Computed values

formula & system & functional & remark & log10 of the rate constant of the reaction from the adsorbed state in s⁻¹ (250 °C) \\
\hline
a-HfO$_{2}$ (6.7 OH/nm²) & reaction O-H* + MoO2Br2 → O-MoOBr2(OH)*, surface cell area 1.19 nm², p = 10 Pa & transition-state theory on rev-vdW-DF2//r2SCAN+rVV10 & this method missed its lab check on sticking probabilities; one patch of a glass that a learned potential made & 10.1 \\